Simulation summary

| crystal | space group | system | method | remark | m_e* [m_e] | measured |
|---|---|---|---|---|---|---|
| Zr2LaKO6 | P4/mmm | - | GGA-PBE | doubtful | 0.62 | - |
| Nb2O5 | Pbam | at 10 GPa | PW91 | doubtful | 0.61 | Nb2O5 (α): electron mass 4 m_e (oxygen-deficient, n-type, Seebeck effect) |
| Ga7PAs6 | R3m | -1.2% (0001) biaxial strain | PBE+D3(BJ) | - | 0.03 | - |
| TlO4Cl | F-43m | (001) in-plane biaxial strain of +3%, no out-of-plane cell relaxation | GGA-PBE | - | 0.83 | - |
| TiSn2Ba3O9 | P4/mmm | - | GGA-PBEsol | - | 0.25 | - |
| TlCl | Cmcm | +0.5% (100) biaxial strain | GGA-PBEsol | doubtful | 0.29 | unstrained TlCl (Pm-3m): electron mass 0.56 m_e (polaron mass, cyclotron resonance) |
| SrSe | Fm-3m | +3.6% shear deformation between [001] and [110] | GGA-PBEsol | doubtful | 0.36 | - |
| SnK2GeCl6 | Pm | (100) in-plane biaxial strain of +1.5%, no out-of-plane cell relaxation | LAK | - | 2.15 | - |
| MgCd4S5 | I-4m2 | - | GGA-PBEsol | - | 0.15 | - |
| PtSnS4 | P3m1 | - | WC | - | 0.54 | - |
| Ta2SrBa3O9 | P-3m1 | +1% (11-20) biaxial strain | GGA-PBEsol | - | 0.69 | - |
| Ga3InSe2S2 | P3m1 | +2.4% (10-10) biaxial strain | PBE+D3(BJ) | - | 0.16 | - |